DFT results

With PET-OMAD-S (machine-learned potential), we obtain for In3GaP2Sb2 (space group Cm) a volume per atom of 28.2 Å3/atom.